Within r2SCAN+rVV10, InGeSe3 [R-3, No. 148] is found to have a cell volume per atom of 26 Å^3/atom.

Within r2SCAN+rVV10, HfMnBr6 [R3, No. 146] is found to have a computed electronic band gap of 2.7 eV.

Within r²SCAN, Ni7Ti [P-6m2, No. 187] is found to have a ρ of 8.68 g cm⁻³, an energy relative to competing phases of 87 meV atom⁻¹, a cohesive energy of 4.80 eV per atom and an electronic density of states at the Fermi level N(EF) of 1.48 per eV per atom.

Ni4Ti4Ge7 [I4/mmm, No. 139] was studied in r²SCAN, where its G-modulus equals 86 GPa and its elastic modulus equals 220 GPa.

Within r²SCAN, the (001) surface plane of Fe4MnGe [Cmmm, No. 65] is found to have a specific surface energy of 1.9 J m-2.

N8O16RhAs7F48 [P-1, No. 2] was studied in r2SCAN+rVV10 (remark: the magnetic order is undecided), where its net spin moment equals 0.0 μ_B/atom.

Within evGW0 from r2SCAN, Al4C2SeS [Pc] is found to have an Eg^dir (evGW₀) of 3.96 eV.

Within HSE, Nb4In3Bi8AsO28 [P2/m, No. 10] is found to have a cell volume per atom of 14 Å^3/atom.

Within r2SCAN+rVV10, AgB26N27 [Cm, No. 8] is found to have an E_form of -1.2 eV per atom.

Mg2InSbO6 [R3] was studied in HSE, where its computed electronic band gap equals 4.2 eV.

Ca2GeN2 [P42/mbc, No. 135] was studied in r²SCAN, where its ρ equals 3.85 g cm⁻³, its energy relative to competing phases equals -40 meV atom⁻¹, its cohesive energy equals 4.49 eV per atom and its electronic density of states at the Fermi level N(EF) equals 0.06 per eV per atom.

The (100) surface of monoclinic LaTaO4 [P21/c] was studied in the study of adsorption in HSE06 (starting from r2SCAN's structures), where its H2O adsorption energy (HSE06) equals -0.73 eV.

SnZr2O6 [C2/m, No. 12] was studied in r2SCAN+U (on a learned potential's structures, which DFT didn't relax again where its forces were small, with any size correction from that potential's own relaxations) (remark: here with no correction for the supercell's size), where its Em (O vacancy, 3D) equals 1.44 eV.

Pd42B18S [P3, No. 143] (NM calculation) was studied in r²SCAN, where its cell volume per atom equals 13 Å^3/atom.

Within GGA-PBEsol, Sn3Ir2 [P63/mmc, No. 194] is found to have a net spin moment of 0.0 μ_B/atom.

Within G0W0 from r2SCAN, AgCs2SbCl6 double perovskite [Fm-3m, No. 225] is found to have a computed Eg,dir − Eg (G0W0, no excitonic effects) of 1.17 eV.

SnPdSe2 [C2/m, No. 12] was studied in r2SCAN+rVV10, where its ρ equals 6.88 g cm⁻³, its energy relative to competing phases equals 174 meV atom⁻¹, its cohesive energy equals 3.62 eV per atom and its electronic density of states at the Fermi level N(EF) equals 0.30 per eV per atom.

Within HSEsol, ordered MgGa2Te2Se1.875S0.125 [P1, No. 1] is found to have a computed SOC-corrected band gap of 2.18 eV, a ρ of 4.83 g cm⁻³ and an energy relative to competing phases of 35 meV atom⁻¹.

Cu12TaO16P3 [P3m1, No. 156] was studied in r2SCANh, where its E_form equals -1.3 eV per atom.

Within r2SCAN+U, Mo2CaO4 [I41/amd, No. 141] is found to have a computed minimum vertical gap between the valence and conduction bands of 3.22 eV.

VSbO4 [I41md, No. 109] was studied in r²SCAN, where its compression modulus equals 218 GPa.

CdHg3Mg8S12 [P1, No. 1] was studied in r2SCANh, where its E_form equals -1.2 eV per atom.

TaLaN3 [P21/c, No. 14] was studied in r2SCAN, harmonic, where its lowest Γ-point optical phonon frequency (r2SCAN, negative if imaginary) equals 50 cm-1, its r2SCAN wavenumber of the highest optical mode at Γ excluding the non-analytical term equals 898 cm-1, its min. cell-doubling phonon freq. (r2SCAN, imaginary as negative) equals 57 cm-1, its frequency of the most unstable phonon mode from r2SCAN (negative, or 0 if all modes are stable) equals 0 cm-1, its phonon cutoff frequency from r2SCAN equals 898 cm-1 and its ⟨ωph⟩ (r2SCAN) equals 349 cm-1.

Within r2SCAN+rVV10, NiZn3Cd12Te16 [Fmm2, No. 42] is found to have a largest atomic magnetic moment of 1.32 Bohr magnetons, a magnetization of 0.00 T and an energy change from FM to the most stable non-FM ordering of -8 meV per magnetic atom.